Simulation summary

With DFT-r2SCAN, we obtain for CuAl2-type Fe₂B(103) surface a work function Φ of 4.41 eV. In the lab, Fe2B (I4/mcm) shows a work function of 3.3 eV.

With DFT-r2SCAN, we obtain for the (001) surface of Hf4CuGe4 (C2/m) a work function Φ of 4.18 eV.

With DFT-r2SCAN, we obtain for SnLaO(130) surface (Cmcm, No. 63) a work function Φ of 2.99 eV.

With DFT-r2SCAN, we obtain for A15 Nb₃Te(211) surface a work function Φ of 3.72 eV.

With RPBE, we obtain for Tl₄ZnCs(010) surface (Immm, No. 71) a work function Φ of 3.15 eV.

With DFT-r2SCAN, we obtain for BiPdLi(110) surface (F4̄3m, No. 216) a work function Φ of 4.10 eV.

Calculations on the (100) surface of PdCd (P4/mmm) with DFT-r2SCAN yield a work function Φ of 3.97 eV.

With DFT-r2SCAN, we obtain for InTi(101) surface (P4/mmm, No. 123) a work function Φ of 4.28 eV.

With DFT-r2SCAN, we obtain for RhNb₈(211) surface (I4/mmm, No. 139) a work function Φ of 3.94 eV.

Calculations on the (013) surface of TcFe4 (Fmmm) with DFT-r2SCAN yield a work function Φ of 4.07 eV.

Calculations on the (0001) surface of Li2BaMg2Ge2 (R-3m) with r2SCAN+rVV10 yield a work function Φ of 1.65 eV.

Calculations on Al₅Ni₂Hf(114) surface (I4/mmm, No. 139) (spin-unpolarized) with DFT-r2SCAN yield a work function Φ of 4.53 eV.